* adsorbed SiH2I on the Si-terminated (011) facet of PtSi (axes chosen so that b < a < c): rev-vdW-DF2 (remark: this method missed its lab check) formation energy w.r.t. SiH4(g) + HI(g) + H2(g) -1.79 eV
* As in place of Si at the WSi2(110) (tetragonal) / TiN(111) (Ti-terminated) coincidence interface, area per solute 0.71 nm², supercell with 4:9 surface cells, rotation angle 0.2°, in-plane strains in TiN of 1.2% and 0.4%: RPBE (remark: the same calculation in r2SCAN missed its lab check; an idealized interface, with no sites tried inside the TiN; the conductor would break within itself first) change in ideal work of separation per segregant atom, Rice-Wang thermodynamic model, segregant on the TiN fracture surface (negative if embrittling) -1.63 eV
* bixbyite In2O3 in Ia-3, Sn on In's site next to a vacancy of In, charge -1, spin 1/2, on the In site with 6 O at a mean 2.18 Å and the In site with 6 O at a mean 2.19 Å, about C1 symmetry, nucleus: In with 6 O at 2.08 to 2.28 Å, 2.28 Å from the atom with the most spin: r2SCAN on HSE06 geometries (remark: this charge is never the stable one) e²Qq/h of ¹¹⁵In -105 MHz, integrated spin magnetization in the atom's Voronoi volume -0.006 electrons
* hydrogen-terminated silicon (100)-(2×1) with one hydrogen atom at each end of every dimer, loss peak (mostly the Si-H stretch of SiH bonded to three Si) in the infrared difference spectrum (after less before, reacting groups only, field normal to the surface, 20 cm-1 line width) of the step Si-H* + RuCp2 → Si-Ru(C5H5)* + CpH, in-plane cell area of 1.2 nm²: r2SCAN+rVV10 (remark: not checked against measurements; this method's intensities are noisy on Si and Ge, and weak ones by twofold or more; the product may have lower forms) loss of infrared intensity per cell, expressed as that of a single line of equal height 71 km/mol
* Zn and Hf co-doped wurtzite GaN (8.33% and 8.33% of cation sites, respectively), 0 GPa, one Ga40Zn4Hf4N48 quasirandom supercell, spatially uniform +P to −P switching through P6_3/mmc: r2SCAN (remark: not checked against measurements) activation barrier for ferroelectric switching 370.0 meV per formula unit, total energy change on polarization reversal with the dopant configuration frozen 1.1 meV per formula unit, spontaneous polarization Ps (half the switched charge along c) 127.0 μC cm⁻²
* the gas-phase ligand exchange ScCp2Cl + AlH3 → ScHCp2 + AlH2Cl: collision-limit rate theory on PW6B95-D3(BJ)//ωB97X-D3(BJ) (remark: not checked against measurements; no saddle was found, and the real rate may be far lower; the pair may be trapped as a complex) upper limit to log₁₀ k at 100 °C (high-pressure limit, k in cm³ molecule⁻¹ s⁻¹) -16.7, upper limit to log₁₀ k at 200 °C (high-pressure limit, k in cm³ molecule⁻¹ s⁻¹) -14.9, upper limit to log₁₀ k at 300 °C (high-pressure limit, k in cm³ molecule⁻¹ s⁻¹) -13.8, upper limit to log₁₀ k at 400 °C (high-pressure limit, k in cm³ molecule⁻¹ s⁻¹) -13.0
* Σ75 (7-51)[11-2] symmetric tilt grain boundary in CsCl-type IrAl: LAK + Landauer transport (remark: the same calculation in r2SCAN missed its lab check on pure metals' clean boundaries; may not be converged) ASR (area-specific resistance) 8.78 fΩ m², average reflection probability R 71.3 %, conductance per area from the Landauer formula 0.08119 ×10¹⁵ S/m²
* gas-phase reaction AlH2(NEt2) → AlH3 + EtN=CHMe: transition-state theory on CCSD(T)//PBE0-D3(BJ) (remark: not checked against measurements; the saddle lies below the separated products) log10(k∞/s⁻¹) at 200 °C -2.8, log10(k∞/s⁻¹) at 300 °C 0.0, log10(k∞/s⁻¹) at 400 °C 2.1
* amorphous Al2O3 with 7.2 OH/nm², inhibitor layer of benzenethiol (bound by PhSH + OH* → C6H5S* + H2O), A = 1.11 nm² per cell: rev-vdW-DF2//r2SCAN+rVV10 (remark: r2SCAN+rVV10 missed its lab check on layers' densities and losses; one patch of a glass that a learned potential made; the full layer is unfavourable at 200 °C and 100 Pa; the slab has a lower form) full-layer coverage, until sites run out or further molecules gain over 0.6 eV less than the first 3.6 molecules per nm²
* amorphous InGaZnO4 of low density (5.24 g/cm³), O atom (neighbours Ga at 1.87 Å (which has 4 O), In at 2.02 Å (4 O), Zn at 2.17 Å (4 O); 1.84 Å from the defect) at an O vacancy (charge +2; the missing O was bonded to 1 In, 2 Ga and 1 Zn; nearest metals Ga at 1.9 Å, Ga at 2.0 Å, Zn at 2.1 Å, In at 2.5 Å and Zn at 3.7 Å): r2SCAN (remark: not checked against measurements; a learned potential made the glass; includes a lasting rearrangement of the glass; without the cell's charged background, about 0.2 eV higher per unit of positive charge; with the core hole its sign may differ) initial-state O 1s core-level shift (CLS) from the mean O binding energy in the defect-free film 0.06 eV, initial-state ΔBE(O 1s) vs. the same atom without the defect 0.86 eV
* Ga adatom on suspended single-layer 1H-MoS2 with a single Nb_Mo substitution: RPBE on r2SCAN+rVV10 geometries (remark: not checked against measurements) energy barrier for passing through the monolayer from the landing site 6.61 eV
* 3C-silicon carbide in No. 216, Ca_C, charge state +3, 1 unpaired electron, off-center Ca: r2SCAN distance r(Ca–Si) to the 2 nearest Si atoms adjacent to Ca or to its site before relaxation 2.42 Å, longitudinal force constant between Ca and each of the 2 nearest Si atoms neighboring it or its starting site 11.2 eV/Å², distance r(Ca–C) to the 4 nearest C atoms adjacent to Ca or to its site before relaxation 2.54 Å, longitudinal force constant between Ca and each of the 4 nearest C atoms neighboring it or its starting site 2.1 eV/Å², Ca–Si distance (3rd to 4th nearest Si among the neighbors of Ca and of its initial site) 2.74 Å, k_stretch(Ca–Si) for the 3rd–4th closest Si to Ca among those adjacent to it or to its initial site 5.9 eV/Å²